ordered AlSb₀.₅As₀.₅ (space group #115), As_{Al} defect by HSE → free-to-bound emission linewidth at 300 K (hole capture in charge state 0) 0.22 eV
K8At5Br3 (space group R-3m), Se on Br's site by r2SCAN+rVV10 with HSE06 band edges (remark: further charges may be stable) → PL band width W(300 K) for electron capture by the 0 state 0.37 eV
intermetallic Sr₃Al₂Sn₂ (space group #71), (011) slab, a half layer of Sr termination above Sr and Sn by r²SCAN → E_surf 0.85 J m-2
CaGe4O9 (space group C2), self-trapped electron by r²SCAN → polaron binding energy 0.19 eV, depth of the level below the bottom of the conduction band 2.47 eV, lattice deformation energy 2.28 eV
GeₓSn₁₋ₓSe (x = 0.375) (space group #62), statistically disordered mixed crystal by r2SCAN+rVV10 → average Ge–Se nearest-neighbor distance 2.57 Å, average Sn–Se nearest-neighbor distance 2.76 Å
Ba12RhPd5 (space group C2/m), Ba migration by the vacancy mechanism, path: the easiest by r2SCAN+rVV10 on a learned potential's paths → E_m 0.64 eV
wurtzite aluminium arsenide, Al_{As} defect by HSE (remark: further charges may be stable) → ε(4+/1+) − E_v 0.04 eV, E_c − ε(4+/1+) 2.35 eV, ε(1+/0) − E_v 0.59 eV, donor ionization energy (1+/0) 1.80 eV, acceptor ionization energy (0/1-) 1.04 eV, E_c − ε(0/1-) 1.35 eV
L21 Ni₂FeGa, (100) slab, 2 Ni termination above FeGa by r²SCAN → workfunction 4.60 eV
monoclinic hafnium(IV) oxide (space group #14), Si_{Hf}-Si_{Hf} by HSE → metastable acceptor ionization energy (0/1-) 4.89 eV, metastable E_c − ε(0/1-) 0.80 eV, metastable ε(1-/2-) − E_v 4.72 eV, metastable E_c − ε(1-/2-) 0.97 eV, metastable ε(2-/3-) − E_v 5.56 eV, metastable E_c − ε(2-/3-) 0.13 eV
14H-carborundum, (101̄1) slab, SiC (out of Si₃C₃) termination above Si, C (out of SiC), Si (out of SiC), C, Si₂C₂ (out of Si₃C₃), Si, SiC, C, Si, C, SiC₂ (out of Si₂C₂) and Si₃C₃, from the bulk band edges by r²SCAN → ionization energy 5.68 eV; vs observed: SiC (phase not stated): ionisation energy 6.46 eV (p-type; sum of electron affinity and band gap)
CdInPSe (space group #160), (112̄0) slab, CdInPSe termination above CdInPSe, from the bulk band edges by HSE → CBM depth below vacuum 4.51 eV
Ge, O migration by the interstitial mechanism, diamond-cubic, charge 0 by r²SCAN (remark: At the highest saddle the closed shell isn't the lowest electronic state) → migration energy for three-dimensional diffusion 2.07 eV
ordered W₀.₅Mo₀.₅Se₂ (space group #187), Nb_{W} defect, under the most favorable growth conditions for the defect by r2SCAN+rVV10 with HSE06 band edges → energy of defect formation with the Fermi level at the gap centre -0.24 eV
intermetallic ZrAuZnSn (space group #47), (010) slab, a half layer of AuSn termination above ZrZn by r²SCAN → azimuthally averaged tensile surface stress 1.3 N/m
copper titanium sulfide (Cu₄Ti₇S₁₆) (space group #160), (0001) slab, Cu termination above 4 S, 3 Ti, 4 S, Cu and Ti by r²SCAN → workfunction 5.83 eV
barium lanthanum manganese sulfide (BaLa₂MnS₅) (space group #140), (112) slab, a half layer of Mn₂S₂ termination above S, from the bulk band edges by r²SCAN → CBM depth below vacuum 3.63 eV
copper indium gallium oxide (Cu₂InGaO₄) (space group #164), (101̄1) slab, a half layer of In termination above O by r²SCAN → workfunction 4.94 eV
6H-Ba₃YIr₂O₉, (0001) slab, a half layer of Y termination above BaO₃ by r²SCAN → E_surf 1.53 J m-2
scheelite-type CaZnF₄, Zn_{Ca} defect by r2SCAN with HSE06 band edges (remark: further charges may be stable) → zero-phonon line for electron capture in charge state +1 5.86 eV, Franck-Condon shift d_FC for capture of an electron by a center of charge +1 2.75 eV, mean energy of the phonons coupled to electron capture by a center of charge +1 48 meV, lower bound on the Huang–Rhys factor S for electron capture in charge state +1 57.2, classical ΔE_b for nonradiative electron capture at charge +1 0.88 eV, emission peak energy for radiative electron capture in charge state +1 3.11 eV
zinc-blende InP (space group F-43m), W on In's site by DD-RSH-CAM → free-to-bound emission linewidth at 300 K (hole capture in charge state 0) 0.20 eV
YbPo (space group #225), (111) slab, a half layer of Po termination above Yb by r2SCAN+rVV10 → Δz of surface Po (positive away from the slab center) 0.07 Å
Ba2SrWO6 (space group C2/m), Dy on Sr's site, in the growth that favours it most by r2SCAN with HSE06 band edges (remark: further charges may be stable) → energy of defect formation with the Fermi level at the gap centre -1.87 eV
SrMgB₂O₅ (space group #14), (001) slab, O termination above Sr by r²SCAN → filled surface-state position with respect to the VB maximum 0.54 eV, depth of empty surface states below the conduction band minimum 0.42 eV, azimuthally averaged tensile surface stress 1.4 N/m
LiSr₂Al(CN₂)₄ (space group #15), (111̄) slab, 2 Sr termination above N, from the bulk band edges by r²SCAN → ionization energy 5.08 eV